Formula, Symmetry, System, Functional, Ionization energy [eV]
beryllium diphosphide (BeP2), P21/c, "(100) slab, 7.9 Å thin film", DFT (LDA), 5.26